{"formula": "monoclinic Cd2VO7P", "sg": "#4", "xc": "r2SCAN+U", "formation energy per atom [eV/atom]": -2.12}
{"formula": "rhombohedral Cd2Sr2P2Te", "sg": "#166", "xc": "DD-r2SCANH with spin-orbit coupling", "calculated band gap Eg [eV]": 1.63}
{"formula": "triclinic GdFeN6H12", "sg": "#2", "xc": "r2SCAN+rVV10", "formation energy per atom [eV/atom]": -0.42}
{"formula": "NbI2Br2", "sg": "C2/m", "xc": "r²SCAN", "mean atomic volume [Å^3/atom]": 35.1}